{"formula": "Cs2K3Ti2F13", "sg": "Cm", "xc": "r2SCAN", "cell volume per atom [Å³ per atom]": 19.4}
{"formula": "Be₂CON₂", "sg": "R-3m, no. 166", "xc": "r²SCAN+rVV10", "cell volume per atom [Å³ per atom]": 7.9}
{"formula": "Cu₃HgO₄", "sg": "P-1, no. 2", "xc": "r²SCAN+U", "cell volume per atom [Å³ per atom]": 11.9}
{"formula": "TaMoO₄", "sg": "I4₁md, no. 109", "xc": "HSE06", "cell volume per atom [Å³ per atom]": 11.8}
{"formula": "Zr2Ge", "sg": "I4/mcm", "xc": "r2SCAN", "cell volume per atom [Å³ per atom]": 20.0}
{"formula": "LaMnF6", "sg": "C2/c", "xc": "HSE06", "cell volume per atom [Å³ per atom]": 15.0}
{"formula": "MgNpRuO6", "sg": "P-1", "xc": "r2SCAN", "cell volume per atom [Å³ per atom]": 11.7}
{"formula": "InSnSb", "sg": "I-4m2, no. 119", "xc": "r²SCAN+rVV10", "cell volume per atom [Å³ per atom]": 35.2}